First-principles data

We ran a collision-limit estimate on ωB97M-V//PBE0-D3(BJ) with Lindemann falloff on the gas-phase reaction CH2CCHNH2 → CHCCHNH2 + H (remark: not checked against measurements) and found that its lg(k_upper / s⁻¹) at 300 °C, 100 Pa of N2 is -15.3.

We ran a collision-limit estimate on ωB97M-V//PBE0-D3(BJ) with Lindemann falloff on the gas-phase reaction NbCp(CO)4 → NbCp(CO)3 + CO (remark: not checked against measurements; unsure, as CCSD(T) disagrees; a ground state's spin is unsure; the products need a change of spin) and found that its lg(k_upper / s⁻¹) at 300 °C, 100 Pa of N2 is 4.4.